removal of the CF3C(O)CC(CF3)O ligand from adsorbed Rh(CF3C(O)CC(CF3)O) on Rh(100) to form Rh* + CF3C(O)CC(CF3)O* | RPBE//rev-vdW-DF2 (remark: this method puts whole depositions too far uphill; a bond is so stretched that an adsorbate may be little more than its pieces; a ligand is bound by another atom than usual) | reaction energy for separately adsorbed reactants and products: -0.32 eV
atomic H adsorbed on Ru/Si-terminated CsCl-type RuSi(110) precovered with 8.2 CH3 per nm², 0.97 nm² of surface per periodic cell | rev-vdW-DF2 (remark: this method missed its lab check on clean surfaces; the surface itself rearranges) | E_form (ref. H2(g)): -0.13 eV | E_ads − E_ads(clean surface), positive if weaker: 0.10 eV